Computed values

Q: What does HSE06+SOC give for holes in GeK2Se3 (P-1)?
A: The S at carrier concentration 1e+18 cm⁻³ and T = 900 K is 761 μV K⁻¹, the S at carrier concentration 1e+19 cm⁻³ and T = 900 K is 563 μV K⁻¹, the S at carrier concentration 1e+20 cm⁻³ and T = 900 K is 365 μV K⁻¹ and the S at carrier concentration 1e+21 cm⁻³ and T = 900 K is 170 μV K⁻¹.